Computed values

## ZrO2 glass, P-for-O substitution, mean across sites
HSE06 hybrid DFT results
remark: this method failed its lab check; a learned potential made the glass
ε(+/0) − Ev: 3.99 eV
donor ionization energy (+/0): 1.22 eV
acceptor ionization energy (0/-): 2.94 eV
Ec − ε(0/-): 2.27 eV
ε(+/-) − Ev: 3.47 eV
Ec − ε(+/-): 1.74 eV

## Sc2O3 glass, N at an interstitial site, mean across sites
HSE06 hybrid DFT results
remark: this method failed its lab check; a learned potential made the glass; often metastable
ε(0/2-) − Ev: 2.99 eV
Ec − ε(0/2-): 2.47 eV

## amorphous Al2O3, Ga on Al's site, mean over sites
HSE06 hybrid DFT results
remark: this method failed its lab check; a learned potential made the glass
ε(+/0) − Ev: 0.48 eV
donor ionization energy (+/0): 4.99 eV
ε(-/2-) − Ev: 4.19 eV
Ec − ε(-/2-): 1.27 eV
ε(0/2-) − Ev: 4.89 eV
Ec − ε(0/2-): 0.57 eV

## HfO2 glass, N at an interstitial site, mean across sites
HSE06 hybrid DFT results
remark: this method failed its lab check; a learned potential made the glass
ε(2-/3-) − Ev: 2.60 eV
Ec − ε(2-/3-): 3.02 eV
ε(+/-) − Ev: 2.50 eV
Ec − ε(+/-): 3.12 eV
ε(-/3-) − Ev: 3.04 eV
Ec − ε(-/3-): 2.58 eV

## Al2SiO5 glass, Li at an interstitial site, mean across sites
HSE06 hybrid DFT results
remark: this method failed its lab check; a learned potential made the glass; HSE06 spreads holes too much in silica; the carrier often lies away from the defect
ε(+/0) − Ev: 5.43 eV
donor ionization energy (+/0): 0.31 eV

## SiN1.333 glass, Br-for-N substitution, mean across sites
r2SCAN meta-GGA results
remark: the same calculation in HSE06 failed its lab check in oxides; a learned potential made the glass
ε(2+/+) − Ev: 1.45 eV
ε(+/0) − Ev: 1.29 eV
acceptor ionization energy (0/-): 2.28 eV
ε(2+/0) − Ev: 1.37 eV

## Ga2O3 glass, Mg at an interstitial site, mean across sites
HSE06 hybrid DFT results
remark: this method failed its lab check; a learned potential made the glass; only 2 of 6 sites gave a value
ε(2+/+) − Ev: 3.85 eV
Ec − ε(2+/+): -0.05 eV
ε(+/0) − Ev: 3.31 eV
donor ionization energy (+/0): 0.48 eV

## GeO2 glass, C-for-Ge substitution, mean across sites
HSE06 hybrid DFT results
remark: this method failed its lab check; a learned potential made the glass
ε(+/0) − Ev: 1.03 eV
donor ionization energy (+/0): 4.19 eV